Calculated properties

We ran LDA on Bi$_2$RuFeO$_6$ (space group P4/mmm, tetragonal) and found that its N(E) within ~0.2 eV of E$_F$ is 0.499 states/eV per atom, its spin polarisation near the Fermi level is -39.68 % and its highest spin moment of any atom is 3.306 μ_B.